1. TaMo (B2) at molybdenum richness 0.8: PBE surface energies in the Wulff construction share of {100} facets 6.85 %